p(2×2) asymmetric-dimer reconstruction of clean Si(100), adsorbed product of the step HfCl4 → HfCl3* + Cl*, surface coverage 0.85 nm⁻² / r2SCAN on r2SCAN+rVV10 geometries (remark: the product may have lower forms) / adsorbate-induced vacuum level shift relative to the adsorbate-free surface: 0.49 eV
α-cristobalite SiO2(101) surface with 4.9 single silanol groups per nm², adsorbed product of the step O-H* + HfCp2Cl2 → O-Hf(C5H5)2Cl* + HCl, surface coverage 0.61 nm⁻² / r2SCAN on r2SCAN+rVV10 geometries (remark: the product may have lower forms) / adsorbate-induced vacuum level shift relative to the adsorbate-free surface: -0.82 eV
F-terminated m-HfO2(-111) (18.3 F nm⁻²), intact adsorbed pyridine, surface coverage 0.76 nm⁻² / r2SCAN on r2SCAN+rVV10 geometries (remark: the surface is metastable, as it has a lower form; a bond of the surface opens) / adsorbate-induced vacuum level shift relative to the adsorbate-free surface: -1.06 eV
OH/H-terminated Si0.5Ge0.5(100) (OH on Si and H on Ge of each dimer, alternating sides along the row), reacted O3 (split into 3 × O (on Si)), surface coverage 0.82 nm⁻² / r2SCAN on r2SCAN+rVV10 geometries (remark: one random arrangement of the alloy; other products may be lower) / adsorbate-induced vacuum level shift relative to the adsorbate-free surface: 0.04 eV
bare (0001) β-Si3N4, reacted GaMe3 (split into Ga (on N) and 3 × CH3 (on Si)), surface coverage 0.67 nm⁻² / r2SCAN on r2SCAN+rVV10 geometries (remark: the surface is metastable, as it has a lower form; other products may be lower) / adsorbate-induced vacuum level shift relative to the adsorbate-free surface: -0.50 eV
a-Al2O3 with OH coverage of 7.2 nm⁻², reacted B2H6 (rearranged), surface coverage 0.90 nm⁻² / r2SCAN on r2SCAN+rVV10 geometries (remark: one small patch, and a learned potential made the glass; the surface is metastable, as it has a lower form; other products may be lower) / adsorbate-induced vacuum level shift relative to the adsorbate-free surface: 0.60 eV
clean (10-10)-oriented AlN surface, intact adsorbed SiH(NMe2)3, surface coverage 1.08 nm⁻² / r2SCAN on r2SCAN+rVV10 geometries (remark: at best metastable, as a reacted form is lower) / adsorbate-induced vacuum level shift relative to the adsorbate-free surface: -2.12 eV
a-InGaZnO4 with OH coverage of 6.9 nm⁻², reacted F2 (split into F (on Ga and Zn) and F (on Ga)), surface coverage 0.86 nm⁻² / r2SCAN on r2SCAN+rVV10 geometries (remark: one small patch, and a learned potential made the glass; the surface is metastable, as it has a lower form; other products may be lower) / adsorbate-induced vacuum level shift relative to the adsorbate-free surface: 0.45 eV